Computed values

- SnTi2 (#194): DFT (LDA) near-Fermi-level density of states (DOS, window half-width ≈ 0.4 eV) 0.979 states/eV per atom
- Y4ZnSe3 (I4/mmm), P substituting for Se (site 1 of 2), 1 in 12: DFT (r2SCAN) substitutional energy 0.57 eV
- Mn2CoAl (F-43m), W substituting for Mn (next to 4 Co and 4 Mn), 1 in 16: DFT (PBEsol) (remark: doubtful) total spin magnetic moment of the cell 15 μ_B, maximum site-projected spin moment 2.491 μ_B
- GaIn5Mg4(100) slab (#2), thickness t = 10.2 Å: DFT (LDA) (remark: doubtful: it includes the strain energy of another functional's geometry) surface energy σ 0.72 J/m^2
- NbSi4Ti(110) slab (#12), thickness t = 10.2 Å: HSEsol electron work function 3.63 eV
- Br3Pd (#12): optB88-vdW near-Fermi-level density of states (DOS, window half-width ≈ 0.2 eV) 1.171 states/eV per atom
- KZrSe2F (P21/m), (010) surface, 3.8 Å film: HLE16 theoretical band-gap energy 2.07 eV
- Al2CuIr (#225): optB88-vdW near-Fermi-level density of states (DOS, window half-width ≈ 0.4 eV) 0.374 states/eV per atom
- Hf5Nb4C6 (P1): DFT (PBEsol) near-Fermi-level density of states (DOS, window half-width ≈ 0.4 eV) 0.393 states/eV per atom, alloy formation enthalpy from the R-3m parent compounds Hf3C2 and Nb3C2 -14.24 meV/atom
- CoCuMgO3 (#31): DFT (PBEsol) (remark: doubtful) formation energy per atom -1.26 eV per atom
- AgPd2Zn (#123), gallium substituting for zinc (GaZn), 25% Ga doping: DFT (r2SCAN) lattice parameter along the a axis 2.939 Å, unit-cell edge length c 6.955 Å, average distance from the dopant site to its 8 nearest neighbors 2.576 Å, change in average atomic volume 0.265 %
- BaS2Zn (#84): optB88-vdW volume per atom 31.7 Å3/atom
- As3GeIr4La2 (#115), gallium substituting for germanium (GaGe), 1-in-4 replacement: DFT (r2SCAN) substitutional energy 0.00 eV
- IrW, slab model of the (110) surface, ~8 Å thick ({100} of the parent cubic lattice): WC near-Fermi-level density of states (DOS, window half-width ≈ 0.2 eV) 0.914 states/eV per atom
- Ag3Cu2 (P4/mmm), (110) surface, 8.0 Å film: hybrid DFT (HSE06) theoretical band-gap energy 0.00 eV
- S5Se3TaW3 (#1), bromine substituting for selenium (BrSe) (site 3 of 3), 1-in-6 replacement: rev-vdW-DF2 near-Fermi-level density of states (DOS, window half-width ≈ 0.4 eV) 0.247 states/eV per atom